Calculated properties

## SnYLiTe3 (No. 44), temperature: 600, bands: hse06, carriers: holes, doping: 19
perturbation theory (r²SCAN) results
high-frequency dielectric constant ε_∞ used in the AMSET calculation: 12.7

## Te5S (No. 5), temperature: 300, bands: hse06, carriers: holes, doping: 19
perturbation theory (r²SCAN) results
high-frequency dielectric constant ε_∞ used in the AMSET calculation: 23.5

## CuAg3Si2Te6 (No. 1), temperature: 300, bands: hse06, carriers: holes, doping: 19
perturbation theory (r²SCAN) results
high-frequency dielectric constant ε_∞ used in the AMSET calculation: 11.9

## InCsSb2As2 (No. 5), temperature: 600, bands: hse06, carriers: electrons, doping: 19
perturbation theory (r²SCAN) results
high-frequency dielectric constant ε_∞ used in the AMSET calculation: 8.7